First-principles data

Crystal	System	Functional	Remark	Activation barrier (from the adsorbed state) [eV]	Transition-state energy (relative to the separated reactants) [eV]	Reverse barrier (from the adsorbed products) [eV]	Overall barrier (largest rise from any state to a later one, desorption included) [eV]
F-covered amorphous SiO2 (4.1 F atoms/nm²)	ligand transfer F* + SnCl4 → Cl* + SnFCl3, which hands Cl to a top Si atom (originally bonded to 3 O and 1 F), 1.45 nm² slab cell	HSE06-D3(BJ)//r²SCAN+rVV10	r2SCAN+rVV10 missed its lab check on barriers; one patch of a glass that a learned potential made; the surface is metastable, as it has a lower form	1.71	0.97	0.42	1.71